compound; symmetry; system; theory; result
NiW3B4; Cm, No. 8; shear strain of +5.4% between the [100] and [010] directions; DFT (r2SCAN); "mean NN distance 2.010 Å; d_min(W–first shell) 2.226 Å; largest W–ligand distance in the first coordination shell 2.444 Å"
BaScGeF; P4/nmm, No. 129; under biaxial strain of +2% in the (110) plane, other dimensions fixed; DFT (r2SCAN); "mean NN distance 2.725 Å; d_min(F–first shell) 2.716 Å; largest F–ligand distance in the first coordination shell 2.716 Å"
Sr2In2O2Te3; C2/m, No. 12; constrained to the Sr2Bi2O2Te3 lattice; DFT (r2SCAN); "mean NN distance 2.485 Å; average In-site bond length (first coordination sphere) 2.103 Å"
CaAlNi4; F-43m, No. 216; constrained to the CaMgNi4 lattice; DFT (r2SCAN); "mean NN distance 2.573 Å; ⟨d⟩ from the Al site to its 16 NNs 2.906 Å"
NiAl; Pmmn, No. 59; constrained to the NiSi lattice; DFT (PBEsol); "mean NN distance 2.291 Å; ⟨d⟩ from the Al site to its 6 NNs 2.375 Å"
CsCl-type CoGa; -; shear strain of +6.75% between the [001] and [110] directions; DFT (r2SCAN); "mean NN distance 2.385 Å; d_min(Co–first shell) 2.385 Å; largest Co–ligand distance in the first coordination shell 2.542 Å"
Hg5S2SeTe2; C2/m, No. 12; constrained to the Sn5S2SeTe2 lattice; DFT (r2SCAN); "mean NN distance 2.710 Å; ⟨d⟩ from the Hg site to its 6 NNs 3.053 Å"
macedonite (PbTiO3); -; shear strain of +0.75% between the [001] and [100] directions; DFT (r2SCAN); "mean NN distance 1.980 Å; d_min(Pb–first shell) 2.472 Å; largest Pb–ligand distance in the first coordination shell 2.826 Å"
Cs2RbMg3H9; R-3m, No. 166; uniaxial [11-20] strain of -3%, laterally clamped; hybrid DFT (HSE06); "mean NN distance 2.194 Å; d_min(Rb–first shell) 2.984 Å; largest Rb–ligand distance in the first coordination shell 3.167 Å"
VRh; P2/m, No. 10; under biaxial strain of +2% in the (001) plane, other dimensions fixed; DFT (r2SCAN); "mean NN distance 2.548 Å; d_min(V–first shell) 2.501 Å; largest V–ligand distance in the first coordination shell 2.809 Å"
CaCuSi3; I4mm, No. 107; constrained to the CaPtSi3 lattice; DFT (r2SCAN); "mean NN distance 2.561 Å; ⟨d⟩ from the Cu site to its 5 NNs 2.414 Å"
CuZnAs; P63mc, No. 186; under biaxial strain of +2.4% in the (11-20) plane, other dimensions fixed; DFT (r2SCAN); "mean NN distance 2.452 Å; d_min(As–first shell) 2.441 Å; largest As–ligand distance in the first coordination shell 2.756 Å"
AlBAs2; P-4m2, No. 115; under biaxial strain of -3% in the (100) plane, other dimensions fixed; DFT (r2SCAN); "mean NN distance 2.193 Å; d_min(As–first shell) 2.099 Å; largest As–ligand distance in the first coordination shell 2.362 Å"
VTiSiC3; P3m1; +3.6% shear strain between [11-20] and [1-100]; DFT (r2SCAN); "mean NN distance 1.918 Å; d_min(Ti–first shell) 1.992 Å; largest Ti–ligand distance in the first coordination shell 2.112 Å"
ZrHf2Ru; P4mm, No. 99; constrained to the ZrTa2Ru lattice; DFT (r2SCAN); "mean NN distance 2.796 Å; ⟨d⟩ from the Hf site to its 14 NNs 3.070 Å"
InGa3As2Bi2; Amm2, No. 38; constrained to the InGa3As2Sb2 lattice; DFT (r2SCAN); "mean NN distance 2.545 Å; ⟨d⟩ from the Bi site to its 4 NNs 2.695 Å"